DFT results

[DFT-HSE06] Sr2IrCd2 [C2/m]: density of states within about 0.4 eV of the Fermi level = 0.414 states/eV per atom
[DFT (LDA)] Fr2PdH6 [Fm-3m, No. 225], neutral native hydrogen interstitial, supercell size: 36 atoms (remark: doubtful: differences from other cells or methods may come from unequal k-meshes, smearings or other settings): largest spin moment on one atom = 0.321 μB
[DFT-HSE06] TaNb4CN4 [I4mm], (110) surface, 4.4 Å film: density of states within about 0.2 eV of the Fermi level = 0.343 states/eV per atom
[DFT-r2SCAN] Ti6CoCu5(001) [C2/m, No. 12], 6.3 Å slab (remark: doubtful): work function = 4.06 eV
[DFT-HSE06] K2InTiCl6 [R-3] (remark: doubtful): theoretical band gap = 2.66 eV
[r2SCAN+rVV10] O1-NiO2 [P-3m1, No. 164], cadmium atom occupying a nickel lattice site, x_Cd = 16.7%: net spin moment of the cell = 2 μB, largest spin moment on one atom = 0.279 μB
[MACE-MPA-0 (machine-learned potential)] BaAg2Al [P63/mmc]: bulk modulus = 38 GPa
[DFT-r2SCAN] Sc5Ti3N8 [R-3m, No. 166], tantalum atom occupying a scandium lattice site (site 3 of 3), 1 out of 10: density of states within about 0.4 eV of the Fermi level = 0.286 states/eV per atom
[DFT-r2SCAN] Mg2Ge2PAs3 [C2], Si substituting for Ge, 1 in 8: lattice constant a = 12.36 Å, lattice constant b = 5.929 Å, lattice constant c = 5.889 Å, mean distance from the doped site to its 4 nearest neighbours = 2.336 Å, change in volume per atom = -0.673 %
[DFT-HSE06] CoPtNi4 [Cmmm] (remark: doubtful: the cell isn't fully relaxed): volume = 12.1 Å³ per atom
[PET-OMat-S (machine-learned potential)] La4Zn3Si5 [P-6m2, No. 187], indium atom occupying a zinc lattice site (site 2 of 2), 1 out of 9: substitution energy = 0.56 eV
[DFT-HSE06] Ti8Si(100) [I4/mmm, No. 139], 17.2 Å slab (remark: doubtful: it includes the strain energy of another functional's geometry): surface energy = 2.08 J/m²
[DFT-PBEsol] TiTcPtAl [F-43m], neutral Pt vacancy, 32-atom cell: theoretical gap between filled and empty levels = 0.000 eV
[DFT-r2SCAN] CdB2 [P6/mmm, No. 191]: theoretical band gap = 0.00 eV
[DFT-HSE06] BaAu2In [R-3m, No. 166], lanthanum atom occupying a barium lattice site, 1 out of 8 (remark: doubtful: it includes the strain energy of another functional's geometry): substitution energy = 0.18 eV
[MS0] Cs2SrSn2Se4 [C2/m, No. 12], neutral tin on the selenium site (7-fold site), supercell size: 27 atoms: net spin moment of the cell = 2.001 μB, largest spin moment on one atom = 0.681 μB
[DFT-PBEsol] ordered Mg0.25Zn0.75CN2 [R-3m, No. 166]: bulk modulus = 117 GPa
[HISS] NaSeAsS [Cc, No. 9], rubidium atom occupying a sodium lattice site, 1 out of 8: theoretical widest gap near the Fermi level = 1.992 eV, theoretical gap between filled and empty levels = 1.992 eV
[DFT-PBEsol] Co4Cu3(11-20) [R-3m, No. 166], 4.9 Å slab: density of states within about 0.2 eV of the Fermi level = 0.876 states/eV per atom, spin polarisation near the Fermi level = -55.49 %, largest spin moment on one atom = 1.845 μB
[DFT-r2SCAN] V3Si2(100) [P4/mbm, No. 127], 9.5 Å slab: theoretical band gap = 0.00 eV
[r2SCAN+SOC] Rh2Cu2Zn3(0001) [R-3m, No. 166], 18.1 Å slab: density of states within about 0.2 eV of the Fermi level = 0.474 states/eV per atom
[PBEsol+DMFT] NbMn4P2 [P42/mnm], (100) surface, 13.4 Å film: theoretical band gap = 0.00 eV
[DFT-HSE06] ScTiGe4 [Amm2], (010) surface, 7.5 Å film: density of states within about 0.2 eV of the Fermi level = 0.429 states/eV per atom
[DFT-PBEsol] Pd2Au8Al [P-1, No. 2], neutral missing gold atom (site 4 of 4), 33-atom cell, μi = μi(pure element): formation energy = 0.64 eV